DFT results

FeB-type lanthanum monosilicide (Pnma), (001)-oriented surface, 6.0 Å thick film
functional: r²SCAN
electronic DOS in a window of about ±0.2 eV centered on the Fermi energy: 0.805 states/eV per atom

Se3SiY4 (I4/mmm), (100)-oriented surface, 14.3 Å thick film
functional: r²SCAN
electronic DOS in a window of about ±0.2 eV centered on the Fermi energy: 0.381 states/eV per atom